Simulation summary

According to DFT-PBE, cubic Cu₂NiAl (space group Fm3̄m) has a density of states within about 0.2 eV of the Fermi level of 0.423 states/eV per atom and a mean Fermi velocity of 7.802 10⁵ m/s.

According to DFT-PBEsol, rhombohedral CuInF₄ (space group R3̄m) (remark: doubtful) has a density of states within about 0.2 eV of the Fermi level of 0.365 states/eV per atom and a spin polarisation near the Fermi level of -71.86 %.